| compound | symmetry | case | method | remark | result |
|---|---|---|---|---|---|
| rhombohedral RhCo3Sb12 | No. 148 | Bi atom occupying a Sb lattice site (Bi_{Sb}) (next to 1 Co, 1 Rh and 2 Sb), 1 in 24 | r2SCAN+rVV10 | - | calculated energy separation between the highest filled and lowest empty states 0.194 eV |
| pyrite-type RhO2 | - | - | PBEsol+DMFT | - | largest screened d-shell local moment in the paramagnetic phase 0.222 Bohr magnetons; max. instantaneous d moment 1.361 Bohr magnetons; effective mass enhancement 1.196 |
| monoclinic ScNbO4 | No. 15 | (110) face, 9.0 Å film | vdW-DF2 | doubtful: it includes the strain energy of another functional's geometry | surface formation energy 1.0 J m-2 |
| tetragonal CrCo3 | No. 123 | neutral Co-on-Cr antisite defect (Co_{Cr}), 32-atom cell | PBEsol | - | average DOS within approximately ±0.4 eV of the Fermi level 1.383 states/eV per atom; electron spin polarization in an energy window around EF -20.38 %; total spin magnetic moment of the cell 24.98 Bohr magnetons; maximum spin magnetic moment on a single atom 1.594 Bohr magnetons |
| monoclinic TiSnS2Se2 | No. 8 | neutral Sn monovacancy (V_{Sn}) (next to 4 S and 2 Se), 36-atom cell | PBEsol | - | average DOS within approximately ±0.4 eV of the Fermi level 0.296 states/eV per atom |
| monoclinic MgAu2F8 | No. 14 | Ag atom occupying a Mg lattice site (Ag_{Mg}), 1 in 4 | HSE06 | doubtful | calculated maximum gap around the Fermi energy 2.234 eV |
| monoclinic InAlS3 | No. 12 | nanosheet, 1 layer | r2SCAN+D3(BJ)-ATM | - | enthalpy of formation -0.9 eV/atom |
| tetragonal Zr2PdNiCu2Ga2 | No. 115 | Al atom occupying a Ga lattice site (Al_{Ga}), 1 in 8 | r2SCAN+rVV10 | - | ΔE_sub -0.2 eV |